AgHfZn (space group I4mm), Va_Hf[0], 27-atom cell by DFT (PBEsol) => density of electronic states g(E) within roughly 0.4 eV on either side of the Fermi level 0.696 states/eV per atom
lanthanum yttriate (space group P-6m2) by hybrid DFT (HSE06) => calculated largest gap near E_F 3.154 eV, calculated HOMO-LUMO energy gap ΔE_HL 3.154 eV
AcF6Ga (space group R-3m), (11-20)-oriented surface, 10.7 Å film by DFT (r2SCAN) => electron affinity χ 2.37 eV
Mg2C (space group Fm-3m), Se substituting for Mg, 6.25% Se by hybrid DFT (HSE06) => unit-cell edge length a 5.519 Å, average bond length at the dopant site (4 nearest neighbors) 2.396 Å, change in average atomic volume 5.072 %
HfTi2VSi8 (space group P1) by hybrid DFT (HSE06) => density of electronic states g(E) within roughly 0.4 eV on either side of the Fermi level 0.265 states/eV per atom
PdAgBr6 (space group C2/m) by vdW-DF2 => density of electronic states g(E) within roughly 0.4 eV on either side of the Fermi level 0.491 states/eV per atom
FeMn3 (space group P63/mmc) by DFT-LDA => calculated band gap 0.00 eV
Cd2HgMg2S4Se (space group Imm2) by r2SCAN-L => calculated band gap 0.00 eV
Ga2Pd6Sc (space group C2/m) by rev-vdW-DF2 (remark: doubtful: it includes the strain energy of another functional's geometry) => ΔH_f -0.66 eV/atom
GeLa2MgO6 (space group R-3), Al_Ge, 1 in 4 by DD-RSH-CAM => calculated HOMO-LUMO energy gap ΔE_HL 0.000 eV, total spin magnetic moment of the cell 1 μB, highest spin magnetic moment among all atomic sites 0.103 μB
AlMoSb (space group I4mm), (100)-oriented surface, 6.9 Å film by SevenNet-0 (machine-learned potential) => surface energy 0.89 J/m2
Cu2InMn (space group Fm-3m), (110)-oriented surface, 4.3 Å film by DFT (PBEsol) => work function 4.49 eV
RbTlS5 (space group Cm), neutral Tl vacancy, 28-atom cell by mBEEF => total spin magnetic moment of the cell 1 μB, highest spin magnetic moment among all atomic sites 0.191 μB
BaCrS3 (space group P63/mmc) by SevenNet-l3i5 (machine-learned potential) => volume 22.2 Å^3/atom
Co3CuTaTi (space group R3m) by AM05 => density of electronic states g(E) within roughly 0.4 eV on either side of the Fermi level 1.349 states/eV per atom
Ba3CaO9Sn2 (space group P-3m1), Va_Ba[0] (site 2 of 2), 30-atom cell by DFT (r2SCAN) => average outward displacement of the defect's nearest neighbors 0.070 Å, max. displacement of host atoms 0.162 Å
La2Pt3AgSn4 (space group P-4m2) by HISS => density of electronic states g(E) within roughly 0.4 eV on either side of the Fermi level 0.330 states/eV per atom
ZnSe (space group R3m), neutral Se vacancy (site 2 of 4), 32-atom cell, Se-rich by r2SCAN+D3(BJ) (remark: doubtful: it includes the strain energy of another functional's geometry) => E_f 4.17 eV
Ca5Ge3H (space group Fmmm) by r2SCAN+SOC => density of electronic states g(E) within roughly 0.4 eV on either side of the Fermi level 0.470 states/eV per atom
Mg5Zn4 (space group I4/mmm), (100)-oriented surface, 13.1 Å film by DFT (PBEsol) => surface energy 0.79 J/m2
Ba4InZn2 (space group R-3m), (10-11)-oriented surface, 4.9 Å film by BEEF-vdW => density of electronic states g(E) within roughly 0.2 eV on either side of the Fermi level 1.388 states/eV per atom
Au2ZnGa2 (space group P-3m1), (0001) surface, 15.8 Å film by DFT (r2SCAN) (remark: doubtful: the k-mesh, or the interpolation on it, may be too coarse) => work function 4.61 eV
Cu4La3Pt2 (space group C2/m) by MACE-MPA-0 (machine-learned potential) => volume 21.5 Å^3/atom
AlC2Nb2W (space group P3m1), Va_W[0] (6-fold site), 48-atom cell, from the pure elements by r2SCAN+SOC => E_f 1.29 eV